Computed values

LAK gives tetragonal Co4Fe3Ni5 (P4/mmm, tetragonal) a density of states within about 0.4 eV of the Fermi level of 0.588 states/eV per atom, a spin polarisation near the Fermi level of -58.23 % and a largest spin moment on one atom of 3.186 μB. DFT-r2SCAN predicts that triclinic O4ScTa (P1, triclinic) has a hole mass (harmonic mean over directions) of 2.545 m_e and an energy relative to the P2/c order of 42.72 meV/atom. DFT (LDA) predicts that tetragonal Pd5SnTe2 (I4/mmm, tetragonal) (-1% biaxial strain in the (001) plane) has a density of states within about 0.2 eV of the Fermi level of 0.334 states/eV per atom. DFT-r2SCAN gives chalcopyrite AlCuSe2 (I-42d, tetragonal) an elastic constant C33 of 100.4 GPa, an elastic constant C44 of 43.15 GPa, a Poisson's ratio (Hill average) of 0.308, a longitudinal speed of sound in a polycrystal of 4.880 km/s, a transverse speed of sound in a polycrystal of 2.568 km/s and an elastic Debye temperature of 307.0 K. DFT-r2SCAN gives monoclinic As6Ga4In3P (Cm, monoclinic) a hole mass (harmonic mean over directions) of 0.094 m_e. LDA+SOC predicts that cubic Co7Sn (Fm-3m, cubic) has a magnetic moment of 1.14 μB per atom. DFT-PBEsol predicts that orthorhombic Ca2MnO3 (Immm, orthorhombic) has a largest spin moment on one atom of 4.357 μB and a median energy of the optical transitions of 7.254 eV. DFT-HSE06 gives orthorhombic GeIn2S (Pmn2_1, orthorhombic) (at 1.5 GPa) a calculated band gap of 0.00 eV.